Computed values

We ran r²SCAN ΔSCF on r²SCAN+rVV10 geometries on a C atom (in C4H10AlO; bonded to 3 H and Al) of reacted AlMe2(OiPr) (split into C4H10AlO (on Rh) and CH3 (on Rh)) on adsorbate-free Rh (111) facet (at a coverage of 1.01/nm²) (remark: its lab check passed, but had no case like this; other products may be lower) and found that its core-level C 1s binding energy (from the Fermi level, calibrated to one measured line) is 283.31 eV.
When a surface O atom (bonded to H and 2 Al, and to Hf of the adsorbate; 0.1 Å above the adsorbate-free surface's top heavy atom; one of 2 alike) beside the adsorbed product of the step O-H* + Hf(OMe)4 → O-Hf(OMe)3* + MeOH on surface-hydroxylated (0001) α-Al<sub>2</sub>O<sub>3</sub> (areal density of bridging OH = 15.3 nm⁻²) (at a coverage of 0.73/nm²) is calculated with r²SCAN+rVV10 (remark: the product may have lower forms), the bond length O-H is 0.97 Å, the shortest bond length O-Al is 1.87 Å, the longest bond length O-Al is 2.07 Å and the bond length O-Hf (to the adsorbate) is 2.28 Å.
When slip by 1/3[1-100] on (0001) in InN (P63mc) (in the glide set, with 10×10²⁰ free electrons per cm³) is calculated with DFT-r2SCAN (remark: not checked against measurements), the unstable stacking fault energy (relaxed only along the normal) is 1439 mJ/m², the fraction of the slip at the energy's maximum (relaxed only along the normal) is 0.5, the greatest restoring stress (relaxed only along the normal) is 22.57 GPa and the fault energy after the whole slip (relaxed only along the normal) is 70.0 mJ/m².
When cubic SiC (3C, F-43m) with 3.12% of the silicon atoms replaced by nitrogen (1.5×10²¹ cm⁻³) (ordered neutral dopants, r2SCAN lattice parameters of the pristine host, site symmetry 3m, spin-orbit coupling neglected) is calculated with DFT-r2SCAN (remark: not checked against measurements), the shift of the conduction band edge on doping (aligned at the host's cores) is 0.122 eV, the spectral weight kept by the conduction band edge is 89 %, the share of the conduction band edge on N is 2.2 % and the spin splitting of the conduction band edge (minority minus majority) is -0.042 eV.